Task: estimate the r2SCAN meta-GGA result for interstitial palladium diffusion in hexagonal zirconium (Zr) [P63/mmc] (remark: this method missed its lab check).
Answer: energy of the highest saddle above the substitutional guest 1.48 eV

Q: What does optB86b-vdW on r2SCAN geometries give for Ir migration by the interstitial mechanism in Hf [P63/mmc] (remark: the same calculation in r2SCAN missed its lab check; a lower path may be missing)?
A: The energy of the highest saddle above the substitutional guest is 2.04 eV.